{"compound": "HgGa4As4Se", "space_group": "R3m, no. 160", "method": "HSE06, with r2SCAN's spin-orbit correction", "calculated band gap in the photodiode [eV]": 0.88}
{"compound": "ruarsite (RuAsS)", "space_group": "P21/c", "method": "HSE06, with r2SCAN's spin-orbit correction", "calculated band gap in the photodiode [eV]": 1.56}
{"compound": "BaCu2O2", "space_group": "I41/amd", "method": "HSE06, with r2SCAN's spin-orbit correction", "calculated band gap in the photodiode [eV]": 2.57}
{"compound": "BiSbS3", "space_group": "Pnma, no. 62", "system": "wavelength: 520, thickness: 2000, diameter: 20, bias: 3, gap: HSE06, bands: semilocal", "method": "HSE06, with r2SCAN's spin-orbit correction", "calculated band gap in the photodiode [eV]": 1.31}
{"compound": "cesium lead bromide CsPbBr3", "space_group": "Pnma, no. 62", "method": "HSE06, with r2SCAN's spin-orbit correction", "calculated band gap in the photodiode [eV]": 3.18}
{"compound": "BaSF", "space_group": "C2/m, no. 12", "method": "HSE06, with r2SCAN's spin-orbit correction", "calculated band gap in the photodiode [eV]": 3.63}
{"compound": "PtTeCl2", "space_group": "P-1, no. 2", "method": "HSE06, with r2SCAN's spin-orbit correction", "calculated band gap in the photodiode [eV]": 1.78}
{"compound": "CsBeSbSe3", "space_group": "P21/c, no. 14", "system": "wavelength: 940, thickness: 600, diameter: 5, bias: 1.2, gap: HSE06, bands: hse06", "method": "HSE06, with r2SCAN's spin-orbit correction", "calculated band gap in the photodiode [eV]": 2.76}
{"compound": "ScTeBr", "space_group": "Pmmn, no. 59", "method": "HSE06, with r2SCAN's spin-orbit correction", "calculated band gap in the photodiode [eV]": 1.27}
{"compound": "BaSbSe2F", "space_group": "P-1, no. 2", "method": "HSE06, with r2SCAN's spin-orbit correction", "calculated band gap in the photodiode [eV]": 1.79}
{"compound": "defect chalcopyrite HgIn2Te4", "system": "wavelength: 670, thickness: 2500, diameter: 30, bias: 5, gap: HSE06, bands: semilocal, shift: 0.8", "method": "HSE06, with r2SCAN's spin-orbit correction and a shift set by hand", "remark": "with an input set by hand", "calculated band gap in the photodiode [eV]": 1.84}
{"compound": "wurtz-stannite AgCd2GaS4", "method": "HSE06, with r2SCAN's spin-orbit correction", "calculated band gap in the photodiode [eV]": 2.21}
{"compound": "barium lutetium silver selenide BaLuAgSe3", "space_group": "Cmcm, no. 63", "method": "HSE06, with r2SCAN's spin-orbit correction", "calculated band gap in the photodiode [eV]": 1.97}
{"compound": "CsHg2Br4", "space_group": "P1", "system": "wavelength: 200, thickness: 2000, diameter: 80, bias: 5, gap: HSE06, bands: semilocal", "method": "HSE06, with r2SCAN's spin-orbit correction", "calculated band gap in the photodiode [eV]": 2.92}
{"compound": "Li2C2", "space_group": "Immm", "method": "HSE06, without spin-orbit coupling", "calculated band gap in the photodiode [eV]": 4.68}
{"compound": "orthorhombic LaScO3", "method": "HSE06, with r2SCAN's spin-orbit correction", "calculated band gap in the photodiode [eV]": 5.86}
{"compound": "InGeSe", "space_group": "R-3m, no. 166", "system": "wavelength: 850, thickness: 600, diameter: 5, bias: 1.2, gap: HSE06, bands: hse06, electron mobility: 270", "method": "HSE06, with r2SCAN's spin-orbit correction", "remark": "with an input set by hand", "calculated band gap in the photodiode [eV]": 0.73}
{"compound": "zinc-blende CdS", "method": "HSE06, with r2SCAN's spin-orbit correction", "calculated band gap in the photodiode [eV]": 2.13}
{"compound": "potassium cerium silver sulfide K2CeAg2S4", "space_group": "C2/m, no. 12", "method": "HSE06, with r2SCAN's spin-orbit correction", "calculated band gap in the photodiode [eV]": 1.25}
{"compound": "scandium molybdenum oxide Sc2MoO6", "space_group": "P321, no. 150", "system": "wavelength: 248, thickness: 2000, diameter: 50, bias: 3, gap: HSE06, bands: semilocal", "method": "HSE06, with r2SCAN's spin-orbit correction", "calculated band gap in the photodiode [eV]": 3.65}
{"compound": "Na2Si2S5", "space_group": "Cmcm, no. 63", "system": "wavelength: 355, thickness: 2000, diameter: 80, bias: 5, gap: HSE06, bands: semilocal, hole mobility: 0.8", "method": "HSE06, without spin-orbit coupling", "remark": "with an input set by hand", "calculated band gap in the photodiode [eV]": 4.50}
{"compound": "strontium zirconium nitride Sr7ZrN6", "space_group": "Pbcn, no. 60", "method": "HSE06, with r2SCAN's spin-orbit correction", "calculated band gap in the photodiode [eV]": 1.95}
{"compound": "Bi4O7", "space_group": "P-1", "method": "HSE06, with r2SCAN's spin-orbit correction", "calculated band gap in the photodiode [eV]": 2.13}
{"compound": "sodium bismuth oxide Na5BiO5", "space_group": "C2/m, no. 12", "method": "HSE06, with r2SCAN's spin-orbit correction", "calculated band gap in the photodiode [eV]": 2.48}
{"compound": "Ruddlesden-Popper Ba2ZrO4", "space_group": "I4/mmm, no. 139", "system": "wavelength: 193, thickness: 2000, diameter: 50, bias: 3, gap: HSE06, bands: semilocal, electron mobility: 16", "method": "HSE06, with r2SCAN's spin-orbit correction", "remark": "with an input set by hand", "calculated band gap in the photodiode [eV]": 4.60}
{"compound": "yttrium indium oxide YInO3", "space_group": "P63cm, no. 185", "method": "HSE06, with r2SCAN's spin-orbit correction", "calculated band gap in the photodiode [eV]": 3.60}
{"compound": "Ca2CeO4", "space_group": "Pbam", "system": "wavelength: 266, thickness: 1200, diameter: 40, bias: 3, gap: HSE06, bands: semilocal, electron mobility: 0.98", "method": "HSE06, with r2SCAN's spin-orbit correction", "remark": "with an input set by hand", "calculated band gap in the photodiode [eV]": 4.05}
{"compound": "Ag2CdSnTe4", "space_group": "I-4", "system": "wavelength: 980, thickness: 1500, diameter: 30, bias: 3, gap: HSE06, bands: hse06", "method": "HSE06, with r2SCAN's spin-orbit correction", "calculated band gap in the photodiode [eV]": 0.62}
{"compound": "FeAsS", "space_group": "P21/c, no. 14", "system": "wavelength: 850, thickness: 2000, diameter: 20, bias: 3, gap: HSE06, bands: semilocal", "method": "HSE06, with r2SCAN's spin-orbit correction", "calculated band gap in the photodiode [eV]": 1.30}
{"compound": "hexagonal YGaO3", "space_group": "P63cm, no. 185", "method": "HSE06, with r2SCAN's spin-orbit correction", "calculated band gap in the photodiode [eV]": 4.74}
{"compound": "2H-WS2", "method": "HSE06, with r2SCAN's spin-orbit correction", "calculated band gap in the photodiode [eV]": 1.52}
{"compound": "sulvanite Cu3NbSe4", "system": "wavelength: 355, thickness: 2000, diameter: 80, bias: 5, gap: HSE06, bands: semilocal, electron mobility: 22, hole mobility: 50", "method": "HSE06, with r2SCAN's spin-orbit correction", "remark": "with an input set by hand", "calculated band gap in the photodiode [eV]": 2.15}